Simulation summary

TiSi₂O₆ (C2/c, No. 15), Si antisite on the Ti site (SiTi)
functional: r2SCAN with HSE06 band edges
zero phonon line (electron capture at charge +1): 4.04 eV
relaxation energy (electron capture at charge +1): 1.49 eV
mean phonon energy (electron capture at charge +1): 83 meV
lower bound on the Huang Rhys factor (electron capture at charge +1): 17.9
classical barrier to nonradiative capture (electron capture at charge +1): 1.10 eV
emission peak if radiative (electron capture at charge +1): 2.55 eV